Relaxed structures from a DFT study of these cases:
- a 2-atom Zn cluster on bare InP(110)
- a single Zn adatom on bare InP(110)
- a 3-atom Zn cluster on bare InP(110)
- a 4-atom Zn cluster on bare InP(110)
- a 5-atom Zn cluster on bare InP(110)
- a 6-atom Zn cluster on bare InP(110)

They can include metastable forms and reference structures, such as a clean host or a free molecule. Learned potentials proposed many of the starting structures, and made any amorphous part.

A slab (In30P30Zn6), relaxed in rev-vdW-DF2 with the first 24 atoms held:
66
Lattice="12.4857 0 0 0 11.7716 0 0 0 27.3" pbc="T T F"
P 2.081 1.657 2.001
P 6.243 1.657 2.001
P 10.405 1.657 2.001
P 2.081 7.543 2.001
P 6.243 7.543 2.001
P 10.405 7.543 2.001
In 0 0.414 2.651
In 4.162 0.414 2.651
In 8.324 0.414 2.651
In 0 6.3 2.651
In 4.162 6.3 2.651
In 8.324 6.3 2.651
In 2.081 2.927 4.232
In 6.243 2.927 4.232
In 10.405 2.927 4.232
In 2.081 8.813 4.232
In 6.243 8.813 4.232
In 10.405 8.813 4.232
P 0 4.406 4.312
P 4.162 4.406 4.312
P 8.324 4.406 4.312
P 0 10.292 4.312
P 4.162 10.292 4.312
P 8.324 10.292 4.312
P 6.233 7.329 6.334
In 8.347 0.006 6.434
P 2.077 1.501 6.415
P 6.246 1.488 6.406
P 10.43 1.5 6.412
In 4.101 5.897 6.415
In 8.358 5.894 6.406
P 2.043 7.427 6.449
P 10.428 7.402 6.418
In 4.156 11.762 6.442
In 12.484 5.85 6.47
In 0.01 11.737 6.458
In 2.145 2.974 8.526
In 6.238 2.997 8.484
P 4.165 4.516 8.548
P 8.312 4.516 8.524
In 6.244 8.709 8.46
P 4.214 10.297 8.529
P 8.295 10.27 8.497
In 10.312 2.924 8.551
P 12.467 4.385 8.624
In 10.354 8.732 8.639
P 12.47 10.269 8.588
In 2.149 8.775 8.687
In 12.355 0.377 10.305
In 0.028 6.33 10.312
P 2.172 1.424 10.664
In 4.109 5.982 10.749
P 6.322 7.378 10.678
In 8.375 11.598 10.691
In 8.514 5.9 10.791
In 4.337 11.578 10.794
P 10.205 1.638 10.868
P 6.372 1.894 10.902
P 10.425 7.592 10.942
P 2.125 7.569 10.972
Zn 8.324 3.355 11.496
Zn 6.274 9.497 11.598
Zn 5.032 3.731 11.763
Zn 3.043 2.349 12.621
Zn 6.596 11.664 12.742
Zn 5.037 1.405 13.687

A slab (In30P30Zn6), relaxed in PBEsol with the first 24 atoms held:
66
Lattice="12.4857 0 0 0 11.7716 0 0 0 27.3" pbc="T T F"
P 2.081 1.657 2.001
P 6.243 1.657 2.001
P 10.405 1.657 2.001
P 2.081 7.543 2.001
P 6.243 7.543 2.001
P 10.405 7.543 2.001
In 0 0.414 2.651
In 4.162 0.414 2.651
In 8.324 0.414 2.651
In 0 6.3 2.651
In 4.162 6.3 2.651
In 8.324 6.3 2.651
In 2.081 2.927 4.232
In 6.243 2.927 4.232
In 10.405 2.927 4.232
In 2.081 8.813 4.232
In 6.243 8.813 4.232
In 10.405 8.813 4.232
P 0 4.406 4.312
P 4.162 4.406 4.312
P 8.324 4.406 4.312
P 0 10.292 4.312
P 4.162 10.292 4.312
P 8.324 10.292 4.312
P 2.081 1.448 6.303
P 2.081 7.314 6.313
In 4.227 0.066 6.352
In 12.421 0.066 6.353
P 6.3 1.556 6.426
P 10.348 1.555 6.426
In 4.191 5.868 6.409
In 12.457 5.868 6.408
P 6.262 7.351 6.357
P 10.385 7.352 6.357
In 8.323 11.743 6.435
In 8.324 5.829 6.456
In 2.082 8.903 8.264
In 2.08 2.842 8.397
In 6.153 8.811 8.431
In 10.494 8.811 8.432
P 0.013 10.381 8.404
P 4.15 10.381 8.403
P 0.015 4.364 8.45
P 4.146 4.364 8.451
P 8.324 10.212 8.527
In 6.229 2.89 8.659
In 10.418 2.89 8.658
P 8.323 4.499 8.673
In 8.324 0.374 10.182
In 8.325 6.518 10.337
In 4.2 0.022 10.606
In 12.448 0.023 10.605
P 2.082 1.543 10.63
In 0.147 5.731 10.614
In 4.014 5.73 10.616
P 2.084 7.758 10.58
P 5.908 7.523 10.686
P 10.741 7.526 10.687
P 6.222 1.562 10.85
P 10.425 1.562 10.85
Zn 0.031 9.125 11.207
Zn 4.137 9.124 11.206
Zn 2.084 3.726 11.409
Zn 2.086 10.215 12.255
Zn 2.078 5.865 12.606
Zn 2.075 8.104 13.422

A slab (In30P30Zn6), relaxed in rev-vdW-DF2 with the first 24 atoms held:
66
Lattice="12.4857 0 0 0 11.7716 0 0 0 27.3" pbc="T T F"
P 2.081 1.657 2.001
P 6.243 1.657 2.001
P 10.405 1.657 2.001
P 2.081 7.543 2.001
P 6.243 7.543 2.001
P 10.405 7.543 2.001
In 0 0.414 2.651
In 4.162 0.414 2.651
In 8.324 0.414 2.651
In 0 6.3 2.651
In 4.162 6.3 2.651
In 8.324 6.3 2.651
In 2.081 2.927 4.232
In 6.243 2.927 4.232
In 10.405 2.927 4.232
In 2.081 8.813 4.232
In 6.243 8.813 4.232
In 10.405 8.813 4.232
P 0 4.406 4.312
P 4.162 4.406 4.312
P 8.324 4.406 4.312
P 0 10.292 4.312
P 4.162 10.292 4.312
P 8.324 10.292 4.312
P 2.081 1.445 6.326
In 4.226 0.041 6.397
In 12.422 0.04 6.398
In 4.187 5.858 6.447
In 12.46 5.858 6.447
P 2.081 7.331 6.361
P 6.262 7.359 6.391
P 10.385 7.36 6.392
P 6.297 1.556 6.458
P 10.351 1.555 6.458
In 8.324 5.818 6.491
In 8.323 11.727 6.476
In 2.081 8.872 8.383
In 2.08 2.818 8.453
P 0.023 4.366 8.521
P 4.137 4.367 8.521
In 6.151 8.792 8.509
In 10.496 8.793 8.51
P 0.013 10.383 8.491
P 4.15 10.383 8.489
P 8.323 10.219 8.607
In 6.222 2.875 8.722
In 10.424 2.874 8.721
P 8.323 4.488 8.727
In 8.323 0.368 10.319
In 8.325 6.463 10.468
In 4.23 0.006 10.729
In 12.418 0.008 10.73
P 2.082 1.5 10.695
In 0.137 5.679 10.749
In 4.021 5.681 10.749
P 2.083 7.736 10.734
P 5.919 7.497 10.792
P 10.729 7.5 10.793
P 6.223 1.606 10.976
P 10.424 1.606 10.977
Zn 0.011 9.121 11.397
Zn 4.154 9.12 11.393
Zn 2.092 3.661 11.579
Zn 2.086 10.207 12.517
Zn 2.07 5.811 12.821
Zn 2.078 8.062 13.715
